First-principles data

* gamma-Sb2O3: a symmetry test for polarity (on r²SCAN's structure) intrinsic ferroelectric switching field E_sw 0 MV/cm
* ordered Mg0.4Zn0.6TiO3 [R-3]: a symmetry test for polarity (on r²SCAN+U's structure) intrinsic ferroelectric switching field E_sw 0 MV/cm
* Cu2InSbS4 [Cm]: a switching path (energies and Berry phases in r²SCAN+rVV10) intrinsic ferroelectric switching field E_sw 58.6 MV/cm
* lithium aluminum vanadium nitride LiAl2VN4 [Pmn2_1]: a switching path (energies and Berry phases in r²SCAN) intrinsic ferroelectric switching field E_sw 31.2 MV/cm
* copper indium tin sulfide Cu2In2SnS5 [P1]: a switching path (energies and Berry phases in r²SCAN+rVV10) intrinsic ferroelectric switching field E_sw 62.4 MV/cm
* ordered Bi2W0.5Mo0.5O6 [P2_1]: a switching path (energies and Berry phases in r²SCAN) intrinsic ferroelectric switching field E_sw 10.0 MV/cm
* Rb4Bi3SbF16 [P1]: a switching path (energies and Berry phases in PBEsol) intrinsic ferroelectric switching field E_sw 17.4 MV/cm